## elementary step cyclo[C(CHCH3)CHCHCHCH]* → cyclo[C(CHCH2)CHCHCHCH]* + H* on the Ru(10-11) surface
rev-vdW-DF2 results
remark: not checked against measurements
reaction energy (each species adsorbed separately): -0.44 eV

## cleavage of the Si–O bond by H3PO4 in water for the SiF3-OSi(OH)2F cluster model of SiO2, with 3 extra explicit water molecules and 1 M etchant, via an associative route
ωB97M-V/C-PCM//B3LYP-D4 results
remark: this method missed its lab check
Gibbs energy of the reactant complex relative to the separated reactants (25 °C): 11.1 kJ/mol
Gibbs energy of the first transition state relative to the separated reactants (Si-O forms, 25 °C): 20.1 kJ/mol
Gibbs energy of the first intermediate relative to the separated reactants (adduct, 25 °C): 0.0 kJ/mol
Gibbs energy of the second transition state relative to the separated reactants (Si-O forms, 25 °C): 32.2 kJ/mol
Gibbs energy of the second intermediate relative to the separated reactants (adduct, 25 °C): 11.2 kJ/mol
Gibbs energy of the third intermediate relative to the separated reactants (adduct, 25 °C): 35.0 kJ/mol

## Al substituting for Ni at the Σ3 (112)[1-10] symmetric tilt grain boundary in NiAl with the CsCl structure, nickel site, 1.3 Å from the GB plane, single antisite in a boundary cell of 0.80 nm²
r2SCAN meta-GGA results
remark: not checked against measurements
segregation energy from a substitutional site in bulk NiAl (negative if bound): -0.50 eV

## gas-phase reaction GaEt3 + NH3 → GaEt2(NH2) + C2H6
ωB97M-V//PBE0-D3(BJ) results
remark: not checked against measurements; the barrier from the reactants' complex may be much higher
activation enthalpy at 298 K (one step, from separated reactants): 68.3 kJ/mol
Gibbs energy of activation at 298 K and 1 bar (one step, from separated reactants): 113 kJ/mol
Gibbs energy of activation at 500 K and 1 bar (one step, from separated reactants): 143 kJ/mol
Gibbs energy of activation at 700 K and 1 bar (one step, from separated reactants): 172 kJ/mol